DFT results

wurtzite GaN with Zn on 8.33% of the cation sites and Nb on 4.17% of the cation sites, stress-free, one quasi-random Ga42Zn4Nb2N48 cell
functional: HSE06 hybrid DFT
remark: not checked against measurements
lattice parameter a: 3.204 Å
lattice parameter c: 5.196 Å

pristine α-Al2O3(0001), C atom (bonded to 2 H, C and Al, and to Al of the surface) of intact adsorbed AlEt3, θ = 0.73 nm⁻²
functional: PBEsol ΔSCF on r2SCAN+rVV10 geometries
remark: not checked against measurements; at best metastable, as a reacted form is lower
C 1s binding energy shift relative to C bonded to 2 H, C and Al in gas-phase triethylaluminum: -0.24 eV

O on Se's site in free-standing monolayer SnSe (puckered)
functional: r2SCAN+rVV10 + SOC
remark: such values missed their lab check
(0/2-) CTL above the VBM: 1.45 eV
(0/2-) CTL below the CBM: -0.15 eV
vacuum-referenced (0/-2) charge transition level: -3.19 eV

chlorine segregated at the Mo(110)∥Ru(0001) coincidence interface, substituted for Mo at a distance of 1.0 Å from the interface, solute areal density 1/(1.05 nm²), lattice-matched with 15:16 surface cells at a relative rotation of 24.7°, Ru lattice strained 3% and 0.9%
functional: r2SCAN meta-GGA
remark: not checked against measurements; an idealized interface, with no sites tried inside the Ru
segregation energy ΔE_seg from a bulk Mo substitutional site (negative if bound): -0.62 eV

clean W(110), reaction [C5H4N]* + Hf(NMe2)4 → NMe2* + [C5H4N]Hf(NMe2)3* (Hf(NMe2)4 = tetrakis(dimethylamido)hafnium) at a full inhibitor layer of pyridine (bound by pyridine → C5H4N* + ½ H2; 4.7 per nm²), less one molecule per cell,, simulation cell cross-section 1.48 nm²
functional: r2SCAN+rVV10
remark: not checked against measurements
ΔE, separated reactants → adsorbed products: -0.84 eV

the gas-phase dissociation MoO2(OMe) → MoO(OMe) + O
functional: B2GP-PLYP-D3(BJ)//ωB97X-D3(BJ)
remark: not checked against measurements
dissociation energy at 0 K: 6.54 eV

protolysis reaction RhCl(CO)2(g) + (CH3)2NNH2(g) → Rh(CH3N(CH3)NH)(CO)2(g) + HCl(g)
functional: CCSD(T)//ωB97X-D3(BJ)
remark: the same calculation in ωB97M-V missed its lab check on transition metals' reaction enthalpies
ΔH of reaction at 298 K: -34.9 kJ mol⁻¹

AlMe2Cl adsorbed on fluorinated β-Ga2O3(010), with 2.9 terminal F and 8.7 bridging F per nm², coverage 0.73 per nm², reacted: split into AlCH3 (on F and O), CH3 (on Ga) and Cl (on Ga), 1 Al-C and 1 Al-Cl bonds opened
functional: rev-vdW-DF2//r2SCAN+rVV10
remark: not checked against measurements; counts from the monomer, though the vapour can be largely dimers; the surface is metastable, as it has a lower form; other products may be lower
reactive adsorption energy E_ads vs. gas-phase adsorbate (more negative = stronger binding): -3.15 eV